Calculated properties

At the ωB97M-V//ωB97X-D3(BJ) level, the gas-phase dissociative electron attachment e⁻ + AlF2I → AlFI⁻ + F (remark: not checked against measurements) shows a thermochemical threshold at 0 K of 4.03 eV.

According to ωB97M-V//ωB97X-D3(BJ), the gas-phase dissociative ionization e⁻ + MoCl(CO)2 → Mo(CO)2⁺ + Cl + 2 e⁻ (remark: not checked against measurements; a ground state's spin is unsure) has a thermochemical threshold at 0 K of 11.09 eV.

At the PBE0-D3(BJ)//ωB97X-D3(BJ) level, the gas-phase dissociative ionization e⁻ + Al(CF3)Cl2 → AlCl2⁺ + CF3 + 2 e⁻ (remark: not checked against measurements) shows a thermochemical threshold at 0 K of 10.97 eV.

According to r²SCAN-D4//ωB97X-D3(BJ), the gas-phase dissociative electron attachment e⁻ + HfCl(NMe2)2 → Hf(NMe2)2⁻ + Cl (remark: not checked against measurements) has a thermochemical threshold at 0 K of 5.36 eV.

At the PBE0-D3(BJ)//ωB97X-D3(BJ) level, gas-phase SiH3⁺ formation via e⁻ + B(SiH3)Cl2 → BCl2 + SiH3⁺ + 2e⁻ (remark: not checked against measurements) shows a thermochemical threshold at 0 K of 11.76 eV.

At the PBE0-D3(BJ)//ωB97X-D3(BJ) level, the gas-phase dissociative electron attachment e⁻ + Hdmamp → CH3C(CH2)(CH3)OH⁻ + NMe2 (parent molecule: 1-dimethylamino-2-methyl-2-propanol) (remark: not checked against measurements) shows a thermochemical threshold at 0 K of 2.71 eV.

According to PBE0-D3(BJ)//ωB97X-D3(BJ), the Cl⁻ + Sb channel in DEA to gaseous SbCl (remark: not checked against measurements) has a thermochemical threshold at 0 K of -0.34 eV.

According to ωB97M-V//ωB97X-D3(BJ), dissociative electron attachment to gas-phase CClBr2 yielding CBr2⁻ + Cl (remark: not checked against measurements) has a thermochemical threshold at 0 K of 1.09 eV.

At the B2GP-PLYP-D3(BJ)//ωB97X-D3(BJ) level, the gas-phase dissociative electron attachment e⁻ + HfCp2(OMe)2 → HfCp(OMe)2⁻ + Cp (remark: not checked against measurements) shows a thermochemical threshold at 0 K of 3.70 eV.

According to r²SCAN-D4//ωB97X-D3(BJ), the gas-phase dissociative ionization e⁻ + Ta(NtBu)(NMe2)3 → Ta(NtBu)(NMe2)2⁺ + NMe2 + 2 e⁻ (remark: not checked against measurements) has a thermochemical threshold at 0 K of 9.58 eV.

According to ωB97M-V//ωB97X-D3(BJ), dissociative ionization of gaseous AsOF3 into AsOF2 + F⁺ + 2 e⁻ by electron impact (remark: not checked against measurements) has a thermochemical threshold at 0 K of 21.68 eV.

At the r²SCAN-D4//ωB97X-D3(BJ) level, the gas-phase dissociative electron attachment e⁻ + RuCpCl(CO) → RuCpCl⁻ + CO (remark: not checked against measurements; a ground state's spin is unsure) shows a thermochemical threshold at 0 K of 1.04 eV.

At the PBE0-D3(BJ)//ωB97X-D3(BJ) level, dissociative electron attachment to gas-phase CF2I2 yielding CFI2⁻ + F (remark: not checked against measurements) shows a thermochemical threshold at 0 K of 2.22 eV.

At the r²SCAN-D4//ωB97X-D3(BJ) level, the gas-phase dissociative ionization e⁻ + PMe2(SMe) → PMe2⁺ + SMe + 2 e⁻ (remark: not checked against measurements) shows a thermochemical threshold at 0 K of 10.75 eV.

According to CCSD(T)//ωB97X-D3(BJ), the gas-phase dissociative ionization e⁻ + Te(vinyl) → Te + C2H3⁺ + 2 e⁻ (remark: not checked against measurements) has a thermochemical threshold at 0 K of 11.21 eV.

According to B2GP-PLYP-D3(BJ)//ωB97X-D3(BJ), dissociative ionization of gaseous SiHBr2I into SiHBr2 + I⁺ + 2 e⁻ by electron impact (remark: not checked against measurements) has a thermochemical threshold at 0 K of 13.31 eV.

According to CCSD(T)//ωB97X-D3(BJ), the gas-phase dissociative ionization e⁻ + Cr(OH)2 → Cr(OH)⁺ + OH + 2 e⁻ (remark: not checked against measurements) has a thermochemical threshold at 0 K of 11.86 eV.

According to B2GP-PLYP-D3(BJ)//ωB97X-D3(BJ), the gas-phase dissociative ionization e⁻ + PH2(NMe2) → PH2 + NMe2⁺ + 2 e⁻ (remark: not checked against measurements; a ground state's spin is unsure; the ion is taken intact, though it has a lower isomer) has a thermochemical threshold at 0 K of 11.57 eV.

At the CCSD(T)//ωB97X-D3(BJ) level, gas-phase CO⁺ formation via e⁻ + RuI(CO)2 → RuI(CO) + CO⁺ + 2e⁻ (remark: not checked against measurements; a ground state's spin is unsure) shows a thermochemical threshold at 0 K of 16.08 eV.

At the ωB97M-V//ωB97X-D3(BJ) level, the gas-phase dissociative electron attachment e⁻ + InMe(dmae) → InMe + dmae⁻ (dmae: 2-dimethylaminoethoxo) (remark: not checked against measurements) shows a thermochemical threshold at 0 K of 0.65 eV.

According to B2GP-PLYP-D3(BJ)//ωB97X-D3(BJ), the gas-phase ion-pair formation e⁻ + Zr(NH2)(NMe2)2 → Zr(NMe2)2⁺ + NH2⁻ + e⁻ (remark: not checked against measurements) has a thermochemical threshold at 0 K of 9.19 eV.

According to r²SCAN-D4//ωB97X-D3(BJ), the gas-phase DEA channel MoBr2(CO) + e⁻ → MoBr2⁻ + CO (remark: not checked against measurements) has a thermochemical threshold at 0 K of -1.20 eV.

At the r²SCAN-D4//ωB97X-D3(BJ) level, the gas-phase DEA channel TaF5(AsH3) + e⁻ → TaF5⁻ + AsH3 (remark: not checked against measurements) shows a thermochemical threshold at 0 K of -0.62 eV.

According to B2GP-PLYP-D3(BJ)//ωB97X-D3(BJ), the gas-phase dissociative ionization e⁻ + GeMe3(SiCl3) → GeMe2(SiCl3) + CH3⁺ + 2 e⁻ (remark: not checked against measurements) has a thermochemical threshold at 0 K of 13.07 eV.